r2SCAN meta-GGA gives Ca2BiF (P4/nmm) a formation energy per atom of -2.04 eV atom⁻¹. r2SCAN meta-GGA gives AuLiTe (F4̄3m, #216) a formation energy per atom of -0.62 eV atom⁻¹. HSE06 hybrid DFT predicts that schiavinatoite (NbBO₄) has a formation energy per atom of -2.67 eV atom⁻¹. GGA-PBEsol gives AlIn₂N₃ (Cmc2₁, #36) a formation energy per atom of -0.48 eV atom⁻¹. r2SCAN meta-GGA gives La₂SbS₅ (P1̄, #2) a formation energy per atom of -1.59 eV atom⁻¹. r2SCAN meta-GGA predicts that PdMnSb₆ (C2/m, #12) has a formation energy per atom of -0.17 eV atom⁻¹. r2SCANh predicts that Nb₄Li₂O₁₁ (C2/c, #15) has a formation energy per atom of -2.81 eV atom⁻¹. r2SCAN meta-GGA gives W₂GeAs₃ (P4̄m2, #115) a formation energy per atom of 0.34 eV atom⁻¹. OFR2 predicts that Ni₅Hf (F4̄3m, #216) has a formation energy per atom of -0.34 eV atom⁻¹. r2SCAN meta-GGA gives Al₈SiO₁₄ (Cm, #8) a formation energy per atom of -3.21 eV atom⁻¹. r2SCAN meta-GGA gives chalcopyrite zinc tin diphosphide (I4̄2d, #122) a formation energy per atom of -0.28 eV atom⁻¹. Experimentally, it has a formation enthalpy of -86.6 kJ/mol. r2SCAN meta-GGA gives CdCu₂Zr (Fm3̄m, #225) a formation energy per atom of -0.17 eV atom⁻¹.